compound & symmetry & system & theory & remark & electron affinity [eV] \\
\hline
Ba2Si & Pnma & (010) surface, 10.5 Å film & DFT (PBEsol) & - & 2.05 \\
CsNaHgTe2 & I-4m2 & (100) surface, 4.8 Å film & HISS+SOC & - & 2.58 \\
Cd2 Mg2 S3 Te1 & #160 & (11-20) surface, 10.5 Å film & r2SCAN meta-GGA & - & 3.83 \\
Bi2 Po1 Se2 & #160 & 2D slab, 2 layers & r²SCAN+rVV10 & doubtful & 5.84 \\